initially clean bixbyite Y₂O₃(111) with 1.5 O atoms per nm² each replaced by 2 Br (in-plane supercell area: 1.94 nm2) was studied in r²SCAN+rVV10 (remark: from a provisional projection), where its mean ICOHP of the intact back bonds to O before the modification (surface Y bonded to 1 Br of the added atoms) equals -3.77 eV and its mean ICOHP of the intact back bonds to O after the modification (surface Y bonded to 1 Br of the added atoms) equals -3.71 eV.
Within r²SCAN+rVV10, anatase TiO₂(001) following replacement of oxygen by chlorine on the bare surface, 5.5 O/nm² removed and 2 Cl added per O (in-plane supercell area: 1.28 nm2) (remark: a rebuilt layer, which a real surface needn't reach; from a provisional projection; the starting surface has a lower form) is found to have a mean ICOHP of the intact back bonds to O before the modification (lifted surface Ti bonded to 3 Cl of the added atoms) of -2.69 eV and a mean ICOHP of the intact back bonds to O after the modification (lifted surface Ti bonded to 3 Cl of the added atoms) of -6.24 eV.
Within r²SCAN+rVV10, a rearranged form of hydroxylated tetragonal SrTiO3(001), SrO-ended, with OH that bridge two Sr and lattice OH, after replacing 5.0 OH per nm² by Cl (1.21 nm² cell) (remark: a rebuilt layer, which a real surface needn't reach; from a provisional projection) is found to have a mean ICOHP of the intact back bonds to O before the modification (surface Sr bonded to 2 Cl of the added atoms) of -0.69 eV and a mean ICOHP of the intact back bonds to O after the modification (surface Sr bonded to 2 Cl of the added atoms) of -0.66 eV.
the clean rutile GeO₂(110) surface after O → 2 F exchange at 5.6 O sites per nm² (in-plane supercell area: 1.07 nm2) was studied in r²SCAN+rVV10 (remark: from a provisional projection; sensitive to the slab's thickness), where its mean ICOHP of the intact back bonds to O before the modification (surface Ge bonded to 1 F of the added atoms) equals -6.25 eV and its mean ICOHP of the intact back bonds to O after the modification (surface Ge bonded to 1 F of the added atoms) equals -5.32 eV.
Within r²SCAN+rVV10, Al₂O₃ (amorphous, initially bare) after HCl adsorption to a surface coverage of 5.4 per square nanometer (in-plane supercell area: 1.11 nm2) (remark: a rebuilt layer, which a real surface needn't reach; from a provisional projection; one patch of a glass that a learned potential made) is found to have a mean ICOHP of the intact back bonds to O before the modification (surface Al bonded to 1 Cl of the added atoms) of -6.43 eV.
the (0001) surface of hexagonal La₂O₃, initially bare, after adsorbing 11.6 HF per square nanometre (in-plane supercell area: 1.20 nm2) was studied in r²SCAN+rVV10 (remark: a rebuilt layer, which a real surface needn't reach; from a provisional projection), where its mean ICOHP of the intact back bonds to O before the modification (lifted surface La bonded to 4 F of the added atoms) equals -3.69 eV and its mean ICOHP of the intact back bonds to O after the modification (lifted surface La bonded to 4 F of the added atoms) equals -2.56 eV.
Within r²SCAN+rVV10, initially bare α-quartz SiO2(0001), closed by siloxane bridges, after replacing 4.9 O per nm² by S (in-plane supercell area: 1.44 nm2) (remark: from a provisional projection) is found to have a mean ICOHP of the intact back bonds to O before the modification (lifted surface Si bonded to 2 S of the added atoms) of -9.14 eV and a mean ICOHP of the intact back bonds to O after the modification (lifted surface Si bonded to 2 S of the added atoms) of -8.16 eV.